Within hybrid DFT (HSE06), Hf substituting for V in AlB2-type VB2 [P6/mmm] (1 in 8) is found to have an energy of substitution of 0.22 eV.
Ga_In in Ag3In [C2/m, monoclinic] (1 in 8) was studied in PET-OMat-S (machine-learned potential), where its energy of substitution equals 0.18 eV.
Sb_Bi in KLi6BiO6 [R-3m, rhombohedral] (1 in 4) was studied in MACE-MPA-0 (machine-learned potential), where its energy of substitution equals -2.23 eV.
Ta_Sn in tetragonal rutile tin dioxide (1 in 8) was studied in PET-MAD-S 1.6+D3(BJ) (machine-learned potential), where its energy of substitution equals -3.67 eV.
S_As in AlB2PAs2 [Imm2, orthorhombic] (1 in 18) was studied in DFT-LDA (remark: doubtful: it includes the strain energy of another functional's geometry), where its energy of substitution equals 0.61 eV.
Within DFT (r2SCAN), Ru_Nb in NbIr3 [Pm-3m, cubic] (1 in 8) is found to have an energy of substitution of 3.50 eV.
Ta_W in trirutile WV2O6 (1 in 4) was studied in DFT (r2SCAN), where its energy of substitution equals -2.74 eV.
Within DFT (PBEsol), Pb_Ga (5-fold site) in PuGa6 [P4/nbm, tetragonal] (1 in 24) (remark: not the ground state) is found to have an energy of substitution of 1.02 eV.
Within r2SCAN+SOC, Nb_Hf in MgHfPt2Bi2 [Fdd2, orthorhombic] (1 in 4) (remark: doubtful: it includes the strain energy of another functional's geometry) is found to have an energy of substitution of 1.82 eV.
Hf substituting for Nb (next to 1 C and 4 N) in AlNbCN [P3m1] (1 in 12) was studied in optPBE-vdW (remark: doubtful: it includes the strain energy of another functional's geometry), where its energy of substitution equals -0.94 eV.
Within SevenNet-0 (machine-learned potential), Cr_Fe (next to 8 Fe) in Fe3Ge [Fm-3m, cubic] (1 in 24) is found to have an energy of substitution of 0.13 eV.
Within r2SCAN+rVV10, Bi_Te (site 6 of 6) in Cd3Hg2ZnTe6 [P1, triclinic] (1 in 18) is found to have an energy of substitution of 1.98 eV.
Within DFT (r2SCAN), P_N (5-fold site) in K2BC3N3 [Fdd2, orthorhombic] (1 in 12) is found to have an energy of substitution of 2.05 eV.
Within PET-OMat-S (machine-learned potential), I_Te in CuGa2Te4 [P-42m, tetragonal] (1 in 16) is found to have an energy of substitution of -0.35 eV.
Pb_Si (8-fold site) in Nb5Si4 [P63/mcm, hexagonal] (1 in 16) was studied in SG4, where its energy of substitution equals 4.35 eV.
Pd substituting for Sn in alpha-Sn [Fd-3m] (1 in 32) was studied in DFT (PBEsol) (remark: doubtful), where its energy of substitution equals 0.63 eV.
Co substituting for Pt (site 1 of 3) in Sr2Pt4Zn3Ga [C222] (1 in 12) was studied in PET-OMat-S (machine-learned potential), where its energy of substitution equals 1.90 eV.
A substitutional vanadium impurity at the Si site in monoclinic Cu2SiS3 [Cc, monoclinic] (1 in 6) was studied in PET-OMat-S (machine-learned potential), where its energy of substitution equals -0.50 eV.
Within PET-OMAD-S (machine-learned potential), Sn_P (site 4 of 6) in RuP3 [P-1, triclinic] (1 in 36) is found to have an energy of substitution of 2.10 eV.
Si_Ga in La5Ga2 [C2/c, monoclinic] (1 in 8) was studied in DFT (PBEsol), where its energy of substitution equals -0.32 eV.
Pb_Bi in Sc4ZrNi2Bi [Fmmm, orthorhombic] (1 in 4) was studied in optPBE-vdW (remark: doubtful: it includes the strain energy of another functional's geometry), where its energy of substitution equals 0.50 eV.
F_Cl (6-fold site) in RbCl2 [I4/mmm, tetragonal] (1 in 20) was studied in DFT-LDA (remark: doubtful: it includes the strain energy of another functional's geometry), where its energy of substitution equals -1.25 eV.
Bi substituting for P in zinc-blende BP [F-43m] (1 in 27) was studied in WC (remark: doubtful: it includes the strain energy of another functional's geometry), where its energy of substitution equals 4.07 eV.
Within MACE-MPA-0 (machine-learned potential), Si_Al in Sc9ZrAl2 [P4/mmm, tetragonal] (1 in 4) is found to have an energy of substitution of -0.39 eV.
Within hybrid DFT (HSE06), O_F (next to 2 Cd) in Rb2MgCdF6 [P4/mmm, tetragonal] (1 in 18) is found to have an energy of substitution of 3.87 eV.
W substituting for Hf in HfNb4MoN6 [R3] (1 in 4) was studied in DFT (PBEsol), where its energy of substitution equals 3.39 eV.
P_N (next to 1 Hf and 5 Ti) in HfZr2Ti5N4 [Pmm2, orthorhombic] (1 in 12) was studied in MACE-MPA-0 (machine-learned potential), where its energy of substitution equals 2.16 eV.
Mg_Zn in zinc silicate phase II (1 in 8) was studied in DFT (r2SCAN), where its energy of substitution equals -2.79 eV.
Within SevenNet-l3i5 (machine-learned potential), Rh substituting for Ni in L12 PtNi3 [Pm-3m] (1 in 24) is found to have an energy of substitution of 0.50 eV.
Pd substituting for Rh in NbRhNi2 [Pmmn] (1 in 8) was studied in DFT (PBEsol), where its energy of substitution equals 0.31 eV.
K_Sr (8-fold site) in tristrontium silicate [I4/mcm, tetragonal] (1 in 12) was studied in SevenNet-0 (machine-learned potential), where its energy of substitution equals 3.40 eV.
Within DFT (r2SCAN), Lu_Ca in calcium hexafluoroplatinate [R-3, rhombohedral] (1 in 4) (remark: doubtful) is found to have an energy of substitution of -0.82 eV.